TaWCo4 in F-43m (spin-polarized, FM) was studied in r²SCAN+rVV10, where its net magnetization equals 1.19 μ_B/atom.
Mg2V2Nb2O9 in P-3c1 was studied in r²SCAN, where its net magnetization equals 0.00 μ_B/atom.
Within PBEsol, LaVO3 in Pnma (+1% (001) biaxial strain) is found to have a net magnetization of 0.40 μ_B/atom.
Within PBEsol, MgNiTi2O6 in R3 (at 2.5 GPa) is found to have a net magnetization of 0.20 μ_B/atom.